DFT results

Task: estimate the HSE12 result for TiZr₂C₂ (space group Immm, No. 71).
Answer: volume 14.2 Å³ per atom